compound & symmetry & system & functional & result \\
\hline
PbPtTh & P-62m, hexagonal & lattice parameters set to ThCoPb values & r²SCAN+rVV10 & mean density of states in a window of roughly ±0.2 eV centred on EF 0.788 states/eV per atom \\
TaAs2 & I4/mmm & - & SCAN & mean density of states in a window of roughly ±0.2 eV centred on EF 0.416 states/eV per atom; average Fermi velocity 9.405 10⁵ m/s \\
MoTaS4 & P-6m2, hexagonal & - & revPBE & mean density of states in a window of roughly ±0.2 eV centred on EF 0.386 states/eV per atom \\
NbTa2Si6 & C222, orthorhombic & [010] axis strained by +2.4%, remaining dimensions unchanged & DFT (PBEsol) & mean density of states in a window of roughly ±0.2 eV centred on EF 0.345 states/eV per atom; strain energy 9.081 meV/atom; uniaxial tensile stress (negative in compression) 8.302 GPa \\
LaCu2Si2 & I4/mmm & - & WC & mean density of states in a window of roughly ±0.2 eV centred on EF 0.283 states/eV per atom \\
LuPdZnAl & F-43m & - & PW91 & mean density of states in a window of roughly ±0.2 eV centred on EF 0.405 states/eV per atom; average Fermi velocity 6.349 10⁵ m/s; elastic stiffness constant C11 130.9 GPa; elastic stiffness constant C12 96.17 GPa \\
SnSeTe & P3m1, trigonal & lattice parameters set to PtSeTe values & DFT-LDA & mean density of states in a window of roughly ±0.2 eV centred on EF 0.364 states/eV per atom; average Fermi velocity 10.04 10⁵ m/s \\
PtCoB & Ima2, orthorhombic & - & r2SCAN meta-GGA & mean density of states in a window of roughly ±0.2 eV centred on EF 0.832 states/eV per atom \\